First-principles data

At the optB88-vdW level, Ge3S5Se in Cm, no. 8 (remark: without LO-TO splitting) shows a highest zone-center phonon frequency of 358 cm-1. At the optB86b-vdW level, W2TiC3 in Cm shows a density of states within about 0.2 eV of the Fermi level of 0.569 states/eV per atom. According to TPSS, SnPb3O6 in R-3, no. 148 has a calculated smallest direct gap of 1.572 eV. According to r2SCAN, ordered Mg2Ta0.5Nb0.5N3 in C2, no. 5 (remark: without LO-TO splitting) has a highest zone-center phonon frequency of 724 cm-1. According to PBEsol, HfRhCuSi2 in I-4m2 has a resistivity times mean free path, ρλ (in the basal plane) of 16.98 10⁻¹⁶ Ω m², a resistivity times mean free path, ρλ (along c) of 16.23 10⁻¹⁶ Ω m², a Poisson's ratio (Hill average) of 0.338, a longitudinal speed of sound in a polycrystal of 5.451 km/s, a transverse speed of sound in a polycrystal of 2.697 km/s and an elastic Debye temperature of 371.0 K. According to LDA, RbNaCdF6 in P312 (+4.5% shear strain between [11-20] and [0001]) has a density of states within about 0.2 eV of the Fermi level of 1.184 states/eV per atom, an energy relative to the unstrained cell of 1.676 meV/atom and a shear stress of 0.674 GPa. At the PBEsol level, ZnCd5Te3SSe2 in Cm, no. 8 shows a formation energy of -0.48 eV/atom. According to PET-OMat-S (machine-learned potential), In2CuCa in Cmcm, no. 63 has a lowest optical phonon at the zone centre (negative if imaginary) of 63.57 cm⁻¹.